Computed values

According to GGA-PBEsol, rhombohedral CaMgPH (R-3m, no. 166) (+1% biaxial strain in the (11-20) plane) has a volume of 18.3 Å³ per atom.
According to r2SCAN+D3(BJ), monoclinic Hg3SbAs2P3 (Cm, no. 8) has a volume of 25.9 Å³ per atom.
According to WC, MgCd3Se4 (P-43m) has a volume of 28.0 Å³ per atom.
At the GGA-PBEsol level, Ti3InSi2 (P4/mmm) shows a volume of 15.5 Å³ per atom.
At the GGA-PBEsol level, orthorhombic Cd2HgSeTe2 (Imm2, no. 44) shows a volume of 32.3 Å³ per atom.
According to rigid-ion Morse (force field), tetragonal MgZn4O5 (I4/mmm, no. 139) (-0.75% biaxial strain in the (100) plane) has a volume of 9.1 Å³ per atom.
According to HSE06 hybrid DFT, Zr2Hf2CoIrSi4 (C222) has a volume of 17.0 Å³ per atom.
At the HISS level, trigonal SnGe12Si3 (P3m1, no. 156) (+1.5% biaxial strain in the (0001) plane) shows a volume of 23.2 Å³ per atom.
According to GGA-PBEsol, monoclinic KInS (P2_1/m, no. 11) (+2% biaxial strain in the (001) plane) has a volume of 29.6 Å³ per atom.
At the rSCAN level, orthorhombic Pt3Cu (Cmmm, no. 65) shows a volume of 14.5 Å³ per atom.
At the DFT-LDA level, monoclinic CuBS2 (P2_1, no. 4) shows a volume of 14.6 Å³ per atom.
According to r2SCAN+rVV10, Hf2SnPtSe8 (P2/m) (-2.4% uniaxial strain along [100]) has a volume of 24.6 Å³ per atom.